Computed values

| crystal | symmetry | functional | remark | result |
|---|---|---|---|---|
| Se2S | P1 | r2SCAN with spin–orbit coupling | The undoped crystal's own electrons and holes change the coefficient by 10 μV/K or more up to 10¹⁸ per cm³ at 900 K, and the second set's often at heavier doping and lower temperature too. Those values hang on the gap, and on giving electrons and holes the same relaxation time. r2SCAN usually makes a gap too narrow. HSE06 gives these bands a gap of 1.95 eV | intrinsic carrier density at 900 K 5.4e+16 cm⁻³ |
| lautite (CuAsS) | Pnma | HSE06 with spin–orbit coupling | - | intrinsic carrier density at room temperature 1.7e+14 cm⁻³; intrinsic carrier density at 600 K 1.7e+17 cm⁻³; intrinsic carrier density at 900 K 2.5e+18 cm⁻³ |
| Ba4PdO6 | R-3c | r2SCAN with spin–orbit coupling | - | intrinsic carrier density at 900 K 2.5e+16 cm⁻³ |
| CaAu2SnS4 | I222 | HSE06 with spin–orbit coupling | - | intrinsic carrier density at 900 K 4.8e+14 cm⁻³ |
| Ba2InSbS5 | Cmc21 | r2SCAN with spin–orbit coupling | - | intrinsic carrier density at 900 K 1.8e+16 cm⁻³ |
| Ba2HfZrS6 | Fm-3m | r2SCAN with spin–orbit coupling | The undoped crystal's own electrons and holes change the coefficient by 10 μV/K or more up to 10¹⁹ per cm³ at 900 K, and the second set's often at heavier doping and lower temperature too. Those values, of which some even have their sign reversed, hang on the gap, and on giving electrons and holes the same relaxation time. r2SCAN usually makes a gap too narrow. HSE06 gives these bands a gap of 1.25 eV | intrinsic carrier density at 600 K 4e+16 cm⁻³; intrinsic carrier density at 900 K 1.2e+18 cm⁻³ |
| CaZnAs | C2/m | HSE06 with spin–orbit coupling | - | intrinsic carrier density at 600 K 3e+16 cm⁻³; intrinsic carrier density at 900 K 7.5e+17 cm⁻³ |
| Ag3CuS2 | I41/a | r2SCAN with spin–orbit coupling | The undoped crystal's own electrons and holes change the coefficient by 10 μV/K or more up to 10¹⁸ per cm³ at 900 K, and the second set's often at heavier doping and lower temperature too. Those values hang on the gap, and on giving electrons and holes the same relaxation time. r2SCAN usually makes a gap too narrow. HSE06 gives these bands a gap of 1.94 eV | intrinsic carrier density at 900 K 7.9e+16 cm⁻³ |
| Sc3OsC4 | C2/m | r2SCAN with spin–orbit coupling | The undoped crystal's own electrons and holes change the coefficient by 10 μV/K or more up to 10²¹ per cm³ at 300 K, up to 10²¹ at 600 K and up to 10²¹ at 900 K, and the second set's often at heavier doping and lower temperature too. Those values hang on the overlap, and on giving electrons and holes the same relaxation time. r2SCAN can close a real gap. HSE06 gives these bands no gap | intrinsic carrier density at room temperature 1.3e+21 cm⁻³; intrinsic carrier density at 600 K 1.4e+21 cm⁻³; intrinsic carrier density at 900 K 1.6e+21 cm⁻³ |
| ScNbIr2Sb2 | Pmn21 | HSE06 with spin–orbit coupling | - | intrinsic carrier density at 600 K 6.9e+15 cm⁻³; intrinsic carrier density at 900 K 3e+17 cm⁻³ |
| iridium triarsenide | Im-3 | HSE06 with spin–orbit coupling | - | intrinsic carrier density at 600 K 1.8e+16 cm⁻³; intrinsic carrier density at 900 K 4.1e+17 cm⁻³ |
| RhSnTe | P21/c | HSE06 with spin–orbit coupling | - | intrinsic carrier density at room temperature 6.4e+14 cm⁻³; intrinsic carrier density at 600 K 3.8e+17 cm⁻³; intrinsic carrier density at 900 K 5.2e+18 cm⁻³ |
| β-caesium lead bromide | - | HSE06 with spin–orbit coupling | - | intrinsic carrier density at 900 K 2.5e+15 cm⁻³ |
| BaSb3 | C2/m | r2SCAN with spin–orbit coupling | The undoped crystal's own electrons and holes change the coefficient by 10 μV/K or more up to 10²⁰ per cm³ at 300 K, up to 10²⁰ at 600 K and up to 10²¹ at 900 K, and the second set's often at heavier doping and lower temperature too. Those values, of which some even have their sign reversed, hang on the overlap, and on giving electrons and holes the same relaxation time. r2SCAN can close a real gap. HSE06 gives these bands no gap | intrinsic carrier density at room temperature 2.9e+20 cm⁻³; intrinsic carrier density at 600 K 3.1e+20 cm⁻³; intrinsic carrier density at 900 K 3.6e+20 cm⁻³ |
| half-Heusler HoPtBi | - | r2SCAN with spin–orbit coupling | The undoped crystal's own electrons and holes change the coefficient by 10 μV/K or more up to 10¹⁹ per cm³ at 300 K, up to 10²⁰ at 600 K and up to 10²⁰ at 900 K, and the second set's often at heavier doping and lower temperature too. Those values, of which some even have their sign reversed, hang on the overlap, and on giving electrons and holes the same relaxation time. In the DFT code and without spin-orbit coupling, HSE06 gives these bands no gap | intrinsic carrier density at room temperature 1.8e+19 cm⁻³; intrinsic carrier density at 600 K 3.5e+19 cm⁻³; intrinsic carrier density at 900 K 6.1e+19 cm⁻³ |
| YAgSn | P63mc | r2SCAN with spin–orbit coupling | The undoped crystal's own electrons and holes change the coefficient by 10 μV/K or more up to 10²⁰ per cm³ at 300 K, up to 10²⁰ at 600 K and up to 10²¹ at 900 K, and the second set's often at heavier doping and lower temperature too. Those values, of which some even have their sign reversed, hang on the overlap, and on giving electrons and holes the same relaxation time. r2SCAN can close a real gap. HSE06 gives these bands no gap | intrinsic carrier density at room temperature 3.6e+20 cm⁻³; intrinsic carrier density at 600 K 3.9e+20 cm⁻³; intrinsic carrier density at 900 K 4.5e+20 cm⁻³ |
| rock salt stannous sulfide | Fm-3m | r2SCAN with spin–orbit coupling | The undoped crystal's own electrons and holes change the coefficient by 10 μV/K or more up to 10¹⁹ per cm³ at 300 K, up to 10²⁰ at 600 K and up to 10²⁰ at 900 K, and the second set's often at heavier doping and lower temperature too. Those values, of which some even have their sign reversed, hang on the gap, and on giving electrons and holes the same relaxation time. r2SCAN usually makes a gap too narrow. HSE06 gives these bands a gap of 0.15 eV | intrinsic carrier density at room temperature 1.5e+18 cm⁻³; intrinsic carrier density at 600 K 1.5e+19 cm⁻³; intrinsic carrier density at 900 K 4.2e+19 cm⁻³ |
| CuAu-I In0.5Al0.5As | - | HSE06 with spin–orbit coupling | - | intrinsic carrier density at 900 K 1.8e+15 cm⁻³ |
| CdIn2SiAs4 | I-42m | HSE06 with spin–orbit coupling | - | intrinsic carrier density at 600 K 8.3e+14 cm⁻³; intrinsic carrier density at 900 K 3.9e+16 cm⁻³ |
| In4P6N12S | Cm | HSE06 with spin–orbit coupling | - | intrinsic carrier density at 900 K 3.5e+16 cm⁻³ |
| HfTi2N4 | Cmcm | r2SCAN with spin–orbit coupling | The undoped crystal's own electrons and holes change the coefficient by 10 μV/K or more up to 10²¹ per cm³ at 300 K, up to 10²¹ at 600 K and up to 10²¹ at 900 K, and the second set's often at heavier doping and lower temperature too. Those values hang on the overlap, and on giving electrons and holes the same relaxation time. r2SCAN can close a real gap. HSE06 gives these bands no gap | intrinsic carrier density at room temperature 3.6e+20 cm⁻³; intrinsic carrier density at 600 K 3.9e+20 cm⁻³; intrinsic carrier density at 900 K 4.5e+20 cm⁻³ |
| NaZnP | P4/nmm | r2SCAN with spin–orbit coupling | The undoped crystal's own electrons and holes change the coefficient by 10 μV/K or more up to 10¹⁸ per cm³ at 900 K, and the second set's often at heavier doping and lower temperature too. Those values hang on the gap, and on giving electrons and holes the same relaxation time. r2SCAN usually makes a gap too narrow. HSE06 gives these bands a gap of 1.75 eV | intrinsic carrier density at 600 K 6.4e+14 cm⁻³; intrinsic carrier density at 900 K 6.2e+16 cm⁻³ |
| KBiSe2 | R-3m | HSE06 with spin–orbit coupling | - | intrinsic carrier density at 900 K 1.6e+17 cm⁻³ |
| Mg2Rh5BeB2 | P4/mbm | r2SCAN with spin–orbit coupling | The undoped crystal's own electrons and holes change the coefficient by 10 μV/K or more up to 10²¹ per cm³ at 300 K, up to 10²¹ at 600 K and up to 10²¹ at 900 K, and the second set's often at heavier doping and lower temperature too. Those values hang on the overlap, and on giving electrons and holes the same relaxation time. r2SCAN can close a real gap | intrinsic carrier density at room temperature 9.4e+21 cm⁻³; intrinsic carrier density at 600 K 9.4e+21 cm⁻³; intrinsic carrier density at 900 K 9.4e+21 cm⁻³ |